Formula, Symmetry, Method, Result
C4H4N6O2, "P21/c, #14", r²SCAN+rVV10, electron DOS mass m_de 4.3 m_0; effective density of states in the conduction band at 300 K 2.2e+20 cm⁻³; CB1–CB2 separation 0.28 eV; m_h* 4.4 m_0; density of states effective mass of holes 9.9 m_0; effective density of states in the valence band at 300 K 7.8e+20 cm⁻³
InNiKCl6, "P312, #149", r²SCAN+U+rVV10, electron DOS mass m_de 11 m_0; effective density of states in the conduction band at 300 K 8.7e+20 cm⁻³; energy of the next same-spin conduction band above the lowest conduction band 0.00 eV; separation between the spin-up and spin-down conduction band minima 0.59 eV; m_h* 7.5 m_0; density of states effective mass of holes 8.0 m_0
PuSc2Na3S6, "C2/m, #12", r2SCAN meta-GGA, electron DOS mass m_de 14 m_0; effective density of states in the conduction band at 300 K 1.4e+21 cm⁻³; energy of the next same-spin conduction band above the lowest conduction band 0.08 eV; density of states effective mass of holes 23 m_0; effective density of states in the valence band at 300 K 2.7e+21 cm⁻³; splitting between the top valence band and the next same-spin band 0.12 eV
YScNi2Sb2, Pm, r2SCAN meta-GGA, electron DOS mass m_de 2.7 m_0; effective density of states in the conduction band at 300 K 1.1e+20 cm⁻³; CB1–CB2 separation 0.00 eV; m_h* 0.38 m_0; density of states effective mass of holes 1.1 m_0; effective density of states in the valence band at 300 K 2.9e+19 cm⁻³
Ni3P4O14, "P1, #1", r²SCAN+U, electron DOS mass m_de 8.8 m_0; effective density of states in the conduction band at 300 K 6.6e+20 cm⁻³; energy of the next same-spin conduction band above the lowest conduction band 0.08 eV; m_h* 40 m_0; density of states effective mass of holes 11 m_0; effective density of states in the valence band at 300 K 8.6e+20 cm⁻³
C18H54B2P2Si4, P-1, r²SCAN+rVV10, electron DOS mass m_de 0.75 m_0; effective density of states in the conduction band at 300 K 1.6e+19 cm⁻³; CB1–CB2 separation 0.35 eV; m_h* 33 m_0; density of states effective mass of holes 13 m_0; effective density of states in the valence band at 300 K 1.2e+21 cm⁻³
RuAgCsCl6, "C2, #5", r²SCAN+rVV10, electron DOS mass m_de 11 m_0; effective density of states in the conduction band at 300 K 9.3e+20 cm⁻³; energy of the next same-spin conduction band above the lowest conduction band 0.00 eV; m_h* 5.1 m_0; density of states effective mass of holes 6.3 m_0; effective density of states in the valence band at 300 K 3.9e+20 cm⁻³
RbBrF2, P63/mmc, r2SCAN meta-GGA, electron DOS mass m_de 1.3 m_0; effective density of states in the conduction band at 300 K 3.6e+19 cm⁻³; CB1–CB2 separation 0.49 eV; m_h* 5.8 m_0; density of states effective mass of holes 8.2 m_0; effective density of states in the valence band at 300 K 5.9e+20 cm⁻³
ordered CrSe1.5S0.5, "P3m1, #156", r²SCAN+rVV10, electron DOS mass m_de 5.8 m_0; effective density of states in the conduction band at 300 K 3.5e+20 cm⁻³; energy of the next same-spin conduction band above the lowest conduction band 0.00 eV; m_h* 2.7 m_0; density of states effective mass of holes 7.3 m_0; effective density of states in the valence band at 300 K 4.9e+20 cm⁻³
InBi3Se6, "R3m, #160", r²SCAN+rVV10, electron DOS mass m_de 0.23 m_0; effective density of states in the conduction band at 300 K 2.7e+18 cm⁻³; CB1–CB2 separation 0.22 eV; m_h* 0.59 m_0; density of states effective mass of holes 0.59 m_0; effective density of states in the valence band at 300 K 1.1e+19 cm⁻³
O2PbF5, "P-1, #2", r²SCAN+rVV10, electron DOS mass m_de 10 m_0; effective density of states in the conduction band at 300 K 8.1e+20 cm⁻³; energy of the next same-spin conduction band above the lowest conduction band 1.97 eV; separation between the spin-up and spin-down conduction band minima 0.58 eV; m_h* 15 m_0; density of states effective mass of holes 11 m_0
MnYCsBr6, "P312, #149", r²SCAN+U+rVV10, electron DOS mass m_de 1.4 m_0; effective density of states in the conduction band at 300 K 4.1e+19 cm⁻³; energy of the next same-spin conduction band above the lowest conduction band 0.04 eV; separation between the spin-up and spin-down conduction band minima 0.06 eV; m_h* 7.5 m_0; density of states effective mass of holes 6.5 m_0
TaNa2KO4, "I-42m, #121", r2SCAN meta-GGA, electron DOS mass m_de 0.60 m_0; effective density of states in the conduction band at 300 K 1.2e+19 cm⁻³; CB1–CB2 separation 2.15 eV; m_h* 7.2 m_0; density of states effective mass of holes 16 m_0; effective density of states in the valence band at 300 K 1.7e+21 cm⁻³
Rb4KTl3Cl8, R-3m, r²SCAN+rVV10, electron DOS mass m_de 0.57 m_0; effective density of states in the conduction band at 300 K 1.1e+19 cm⁻³; CB1–CB2 separation 0.44 eV; m_h* 4.8 m_0; density of states effective mass of holes 11 m_0; effective density of states in the valence band at 300 K 8.7e+20 cm⁻³
MnZnTeO6, "P-31c, #163", r²SCAN+U, electron DOS mass m_de 3.3 m_0; effective density of states in the conduction band at 300 K 1.5e+20 cm⁻³; energy of the next same-spin conduction band above the lowest conduction band 0.02 eV; m_h* 3.9 m_0; density of states effective mass of holes 4.8 m_0; effective density of states in the valence band at 300 K 2.6e+20 cm⁻³
Ca2Mg(BO3)2, C2/m, r2SCAN meta-GGA, electron DOS mass m_de 0.96 m_0; effective density of states in the conduction band at 300 K 2.4e+19 cm⁻³; CB1–CB2 separation 0.82 eV; m_h* 1.7 m_0; density of states effective mass of holes 3.7 m_0; effective density of states in the valence band at 300 K 1.8e+20 cm⁻³